DFT-PBEsol predicts that Mn_6 supported on β-Si3N4 (10-10) with 4.5 NH2 per nm² and 4.5 NH per nm² (most stable structure located, not reacted with the substrate) (remark: the same calculation in r2SCAN+rVV10 missed its lab check; includes a change of depth between the clusters; a cluster changed between flat and heaped in this method; its magnetic state differs between methods; the flat form isn't level) has an energy to split into adsorbed clusters of 4 and 2 atoms of 4.83 eV.